Computed values

With r²SCANh, we obtain for PdGaO2 (palladium gallium oxide) (No. 166) a calculated VBM–CBM gap of 0.00 eV.
Calculations on Ce2AsON (P3m1) with HSE06 yield a calculated VBM–CBM gap of 0.98 eV.
With r2SCAN, we obtain for the Ti-Nb compound TiNb (No. 221) a calculated VBM–CBM gap of 0.00 eV.
With HSE06, we obtain for TlF (Imm2) a calculated VBM–CBM gap of 3.43 eV.